Calculated properties

Within HSE06, Ba2Lu2ZrO7 (space group C2/m) is found to have a magnetic moment of 0.00 μB/atom.
YSc4Si3 (yttrium scandium silicide) (space group Cmcm, no. 63) was studied in PBE, where its magnetic moment equals 0.00 μB/atom.
Within r2SCAN, CuAlF5 (copper aluminum fluoride) (space group P2/m, no. 10) is found to have a magnetic moment of 0.00 μB/atom.
Within PBE, gersdorffite (NiAsS) (space group P213, no. 198) is found to have a magnetic moment of 0.00 μB/atom.
Within r2SCAN, K2IrH5 (potassium iridium hydride) (space group Fmm2, no. 42) is found to have a magnetic moment of 0.00 μB/atom.
Cs3Sc2Sb3 (cesium scandium antimonide) (space group C2/m, no. 12) was studied in r2SCAN, where its magnetic moment equals 0.00 μB/atom.
Within r2SCAN+U, NiFe3O5F (space group P21/c) is found to have a magnetic moment of 0.00 μB/atom.
Within r2SCAN, Y6Se11 (space group Pm) is found to have a magnetic moment of 0.00 μB/atom.
MgFeGe (magnesium iron germanide) (space group P4/nmm, no. 129) was studied in PBE, where its magnetic moment equals 0.00 μB/atom.
Within r2SCANh, Ba2(SeO3)(SeO4) (space group P21/m, no. 11) is found to have a magnetic moment of 0.00 μB/atom.
MnPSe3 (space group R-3, no. 148) was studied in r2SCAN+rVV10, where its magnetic moment equals 0.00 μB/atom.
Within r2SCAN+rVV10, Th4SnI4 (thorium tin iodide) (space group Ibam, no. 72) is found to have a magnetic moment of 0.05 μB/atom.
Nb3Br7 (niobium bromide) (space group I4/mmm, no. 139) was studied in r2SCAN+D4, where its magnetic moment equals 0.00 μB/atom.
Tl2SrV4O12 (thallium strontium vanadium oxide) (space group P4/mmm, no. 123) was studied in r2SCAN+rVV10, where its magnetic moment equals 0.00 μB/atom.
Tl7CuF9 (thallium copper fluoride) (space group C2/m, no. 12) was studied in r2SCAN, where its magnetic moment equals 0.00 μB/atom.
Within r2SCAN, MgNiCuSb (magnesium nickel copper antimonide) (space group F-43m, no. 216) is found to have a magnetic moment of 0.00 μB/atom.